Computed values

| crystal | symmetry | system | functional | result | experiment |
|---|---|---|---|---|---|
| IrSi$_2$ | Fm$\bar{3}$m | - | r²SCAN | V/N 15.2 Å³/atom | - |
| FeNi$_2$Al$_3$As$_2$ | Pc | - | r²SCAN | V/N 17.4 Å³/atom | - |
| Co$_5$Pt | R32 | - | r²SCAN | bulk modulus B$_0$ 223 GPa | - |
| cubic La2O3 | Ia-3 | no spin | r²SCAN | calculated electronic band gap 3.88 eV | La2O3 (C-form, Ia-3): optical gap 5.6 eV (film, onset of strong absorption, UV absorption edge) |